TiNbVIr (space group F-43m, no. 216) / r2SCAN / mean Bader charge (Ti) 1.26 e / mean Bader charge (Nb) 0.23 e / mean Bader charge (V) 0.85 e / mean Bader charge (Ir) -2.35 e
Ti2TaPd8 (space group C2/m) / r2SCAN / permittivity at 633 nm (ε1) 11 / permittivity at 633 nm (ε2) 28
Ba6RhAgAu2 (space group R3, no. 146) / r2SCAN / bulk modulus 19 GPa
La2Mg4PtAu (space group Amm2, no. 38) / r2SCAN / colour CIELAB (L*) 83 / colour CIELAB (a*) 0.00 / colour CIELAB (b*) 2 / colour CIELAB (C*) 2